| formula | space group | theory | result |
|---|---|---|---|
| Hg$_{2}$V$_{3}$Cl$_{8}$ | C2/m | r²SCAN+U+rVV10 | states at Fermi level with spin-orbit coupling 0.45 per eV per atom |
| Ba$_{3}$NiSn$_{2}$O$_{9}$ | P-3m1 | r²SCAN+U | states at Fermi level with spin-orbit coupling 0.34 per eV per atom |
| La$_{6}$FeSn$_{2}$ | P-62m | r2SCAN | states at Fermi level with spin-orbit coupling 0.63 per eV per atom |
| Ba2CaTaO6 | C2/m | r2SCAN | states at Fermi level with spin-orbit coupling 0.57 per eV per atom |
| RuIr | Pmmn | r2SCAN | states at Fermi level with spin-orbit coupling 0.89 per eV per atom; cohesive energy with spin-orbit coupling 6.28 eV/atom |
| Ta$_{2}$WRh | P4/mmm | r2SCAN | states at Fermi level with spin-orbit coupling 0.65 per eV per atom; cohesive energy with spin-orbit coupling 7.25 eV/atom |
| HfTi$_{4}$Se$_{8}$ | R-3m | r2SCAN | states at Fermi level with spin-orbit coupling 0.46 per eV per atom |
| Ni$_{3}$Sb$_{2}$Te$_{2}$ | C2/m | r2SCAN | states at Fermi level with spin-orbit coupling 0.55 per eV per atom |
| Hf$_{3}$FeNi$_{12}$ | P4/mmm | r2SCAN | states at Fermi level with spin-orbit coupling 0.25 per eV per atom; cohesive energy with spin-orbit coupling 5.22 eV/atom |
| La$_{3}$NiSn | P6$_{3}$/mmc | r2SCAN | states at Fermi level with spin-orbit coupling 1.21 per eV per atom |
| MnTe$_{3}$ | P2$_{1}$/c | r²SCAN+rVV10 | states at Fermi level with spin-orbit coupling 0.28 per eV per atom |
| Tl2Mn3O8 | C2/m | r²SCAN+U | states at Fermi level with spin-orbit coupling 0.09 per eV per atom |
| Zr$_{3}$RuIr$_{2}$Ga$_{3}$ | P-62m | r2SCAN | states at Fermi level with spin-orbit coupling 0.57 per eV per atom |
| V$_{5}$Pt$_{4}$Ga | P4/mmm | r2SCAN | states at Fermi level with spin-orbit coupling 0.59 per eV per atom |
| Sc$_{4}$RhPt$_{2}$Zn | R-3m | r2SCAN | states at Fermi level with spin-orbit coupling 0.45 per eV per atom; cohesive energy with spin-orbit coupling 5.17 eV/atom |
| MgPt$_{9}$Al$_{2}$ | P4/mmm | r2SCAN | states at Fermi level with spin-orbit coupling 0.75 per eV per atom; cohesive energy with spin-orbit coupling 5.26 eV/atom |